Calculated properties

Compound & Case & Functional & Remark & Result \\
\hline
(101) face of low cristobalite (SiO$_2$) bearing 4.9 F atoms per nm² & etch step (*O)3SiF + HF(g) → (*O)2SiF2 + *OH (HF breaking the Si-O back bond), in-plane cell area of 1.63 nm² & transition-state theory on HSE06-D3(BJ)//r2SCAN+rVV10 with a CCSD(T) cluster correction & r2SCAN+rVV10 missed its lab check on barriers & log10(r/s⁻¹) for barrier crossing per vacant site from the gas at 1 Torr and 25 °C -17.2; log10(r/s⁻¹) for barrier crossing per vacant site from the gas at 1 Torr and 250 °C -8.8; log10(r/s⁻¹) for barrier crossing per vacant site from the gas at 1 Torr and 600 °C -4.2; log10(k/s⁻¹) for barrier crossing from the adsorbed state at 25 °C -9.8 \\
Ge(100)-(2×1), with one Cl on each dimer atom & etch step (*Ge)2(*GeCl)GeCl + H2O(g) → (*Ge)2(*GeCl)Ge(OH) + HCl(g) (H2O replacing Cl), 1.28 nm² cell & transition-state theory on r2SCAN+rVV10 & this method missed its lab check on barriers; the products lie above the transition state & log10(r/s⁻¹) for barrier crossing per vacant site from the gas at 1 Torr and 25 °C -3.6; log10(r/s⁻¹) for barrier crossing per vacant site from the gas at 1 Torr and 250 °C -1.3; log10(r/s⁻¹) for barrier crossing per vacant site from the gas at 1 Torr and 600 °C 0.0; log10(k/s⁻¹) for barrier crossing from the adsorbed state at 25 °C -2.4; log10(k/s⁻¹) for barrier crossing from the adsorbed state at 250 °C 3.7; log10(k/s⁻¹) for barrier crossing from the adsorbed state at 600 °C 7.0 \\
Si(100)-(2×1):H with one H per dimer atom & etch step (*Si)2(*SiH)SiH + HCl(g) → (*Si)2SiHCl + *SiH2 (HCl breaking the Si-Si dimer bond; doped with P; P in place of a subsurface Si, two bonds from the site), in-plane cell area of 1.18 nm² & transition-state theory on RPBE//r2SCAN+rVV10 & r2SCAN+rVV10 missed its lab check on barriers; a state is metallic, and so sensitive to the k-mesh; for very heavy doping, and the dopant's effect is uncertain by about 0.1 eV & log10(r/s⁻¹) for barrier crossing per vacant site from the gas at 1 Torr and 25 °C -18.6; log10(r/s⁻¹) for barrier crossing per vacant site from the gas at 1 Torr and 250 °C -8.9; log10(r/s⁻¹) for barrier crossing per vacant site from the gas at 1 Torr and 600 °C -3.6 \\
clean Si(001)-(2×1) with one subsurface C atom just below the reaction site & reaction PH3(g) → PH2* + H* (dissociative adsorption) at the two atoms of one dimer (bare Si and bare Si), surface supercell of 2.36 nm² & transition-state theory on RPBE//r2SCAN+rVV10 & r2SCAN+rVV10 missed its lab check on barriers & log10(rate/s⁻¹) per free site from the gas at 1 Torr, 400 °C 1.7; log10(rate/s⁻¹) per free site from the gas at 1 Torr, 600 °C 1.8; log10(rate/s⁻¹) per free site from the gas at 1 Torr, 800 °C 2.0; log10(rate/s⁻¹) per free site from the gas at 1 Torr, 1000 °C 2.1 \\
uncovered (110) surface of TiO$_2$ in the rutile structure & etch step SOCl2(g) → Cl (on 1 Ti) + SOCl (on 1 O and 1 Ti) (SOCl2 breaking its S-Cl bond), cell area 1.15 nm² & transition-state theory on rev-vdW-DF2//r2SCAN+rVV10 & not checked against measurements; sensitive to the slab's thickness & log10(rate/s⁻¹) per free site, from the gas at 1 Torr and 600 °C 3.2; log10(k/s⁻¹) from the adsorbed state at 25 °C 8.7; log10(k/s⁻¹) from the adsorbed state at 250 °C 10.1; log10(k/s⁻¹) from the adsorbed state at 600 °C 10.9 \\
OH/NH-terminated β-Si$_3$N$_4$(0001) (6.0 OH/nm², 6.0 NH/nm²) & etch step (*N)2(*NH)Si(OH) + HCl(g) → (*N)(*NH)SiCl(OH) + *NH (HCl breaking the Si-N back bond (to *N)), in-plane cell area of 1.50 nm² & transition-state theory on r2SCAN+rVV10 & this method missed its lab check on barriers; the surface is metastable, as it has a lower form & log10(r/s⁻¹) for barrier crossing per vacant site from the gas at 1 Torr and 25 °C -42.2; log10(r/s⁻¹) for barrier crossing per vacant site from the gas at 1 Torr and 250 °C -23.1; log10(r/s⁻¹) for barrier crossing per vacant site from the gas at 1 Torr and 600 °C -12.8; log10(k/s⁻¹) for barrier crossing from the adsorbed state at 25 °C -37.9; log10(k/s⁻¹) for barrier crossing from the adsorbed state at 250 °C -16.4; log10(k/s⁻¹) for barrier crossing from the adsorbed state at 600 °C -5.0 \\